Task: estimate the PBE+D3(BJ) result for a (11-20)-oriented surface of indium mononitride (InN) (7.1 Å thick).
Answer: ionization energy 5.29 eV